Computed values

r2SCAN and HSE06 predicts that CoCaOS (No. 186) has an electronic permittivity of 4.72, an ionic permittivity of 4.86, a refractive index of 2.17, a birefringence of 0.173, a reflectance below the gap of 0.137 and an electronic polarisability of 8.79 Å³ per formula unit.
HSE06 hybrid DFT gives melilite-type FeBa$_2$Ge$_2$O$_7$ an electronic permittivity of 3.04, a refractive index of 1.74, a birefringence of 0.002, a reflectance below the gap of 0.073 and an electronic polarisability of 19.2 Å³ per formula unit.
HSE06 hybrid DFT predicts that MgNa$_2$GeO$_4$ (No. 7) has an electronic permittivity of 2.50, a refractive index of 1.58, a birefringence of 0.009, a reflectance below the gap of 0.051 and an electronic polarisability of 8.50 Å³ per formula unit.
r2SCAN meta-GGA gives BaTi3Nb4O17 (Cmcm) (remark: has imaginary modes) an electronic permittivity of 5.44, a refractive index of 2.33, a birefringence of 0.053, a reflectance below the gap of 0.160, an electronic polarisability of 45.0 Å³ per formula unit and a highest polar longitudinal frequency of 911 cm-1.
r2SCAN meta-GGA gives Zr$_3$O$_3$N$_2$ (No. 8) an electronic permittivity of 5.40, an ionic permittivity of 13.6, a refractive index of 2.32, a birefringence of 0.084, a reflectance below the gap of 0.158 and an electronic polarisability of 16.3 Å³ per formula unit.
HSE06 hybrid DFT gives CoTi(SO4)3 (Cc) an electronic permittivity of 2.97, a refractive index of 1.72, a birefringence of 0.019, a reflectance below the gap of 0.071 and an electronic polarisability of 21.9 Å³ per formula unit.
HSE06 hybrid DFT gives BaO (No. 194) an electronic permittivity of 3.23, a refractive index of 1.80, a birefringence of 0.005, a reflectance below the gap of 0.081 and an electronic polarisability of 4.99 Å³ per formula unit. When BaO (Fm-3m) is measured, the electronic permittivity is 4 (298 K). When BaO (rock salt, Fm-3m) is measured, the refractive index is 1.93.
r2SCAN and r2SCAN+rVV10 gives LaAs$_2$ (No. 14) an electronic permittivity of 16.1, an ionic permittivity of 6.49, a refractive index of 4.01, a birefringence of 0.316, a reflectance below the gap of 0.361 and an electronic polarisability of 15.0 Å³ per formula unit.
HSE06 hybrid DFT gives InLaBaO$_4$ (No. 14) an electronic permittivity of 3.99, a refractive index of 2.00, a birefringence of 0.016, a reflectance below the gap of 0.111 and an electronic polarisability of 13.6 Å³ per formula unit.
r2SCAN+U and HSE06 gives In$_2$FeSbO$_7$ (No. 74) an electronic permittivity of 4.58, an ionic permittivity of 22.1, a refractive index of 2.14, a birefringence of 0.015, a reflectance below the gap of 0.132 and an electronic polarisability of 16.6 Å³ per formula unit.
r2SCAN meta-GGA gives GeSiON$_2$ (No. 4) an electronic permittivity of 3.48, an ionic permittivity of 2.98, a refractive index of 1.87, a birefringence of 0.108, a reflectance below the gap of 0.091 and an electronic polarisability of 6.92 Å³ per formula unit.
HSE06 hybrid DFT predicts that Al$_2$La$_6$GeS$_{14}$ (No. 143) has an electronic permittivity of 5.95, a refractive index of 2.44, a birefringence of 0.040, a reflectance below the gap of 0.175 and an electronic polarisability of 80.9 Å³ per formula unit.
HSE06 hybrid DFT gives Ba$_6$SeS$_5$ (No. 12) an electronic permittivity of 4.36, a refractive index of 2.09, a birefringence of 0.001, a reflectance below the gap of 0.124 and an electronic polarisability of 50.3 Å³ per formula unit.
r2SCAN meta-GGA predicts that Sn$_3$In$_2$S$_7$ (No. 11) has an electronic permittivity of 10.1, an ionic permittivity of 51.0, a refractive index of 3.18, a birefringence of 0.369, a reflectance below the gap of 0.271 and an electronic polarisability of 50.0 Å³ per formula unit.
HSE06 hybrid DFT gives PtSeS (No. 156) an electronic permittivity of 15.9, a refractive index of 3.99, a birefringence of 1.099, a reflectance below the gap of 0.359 and an electronic polarisability of 11.8 Å³ per formula unit.
HSE06 hybrid DFT predicts that Mn$_2$Ba$_4$O$_7$ (No. 64) has an electronic permittivity of 4.37, a refractive index of 2.09, a birefringence of 0.016, a reflectance below the gap of 0.125 and an electronic polarisability of 26.8 Å³ per formula unit.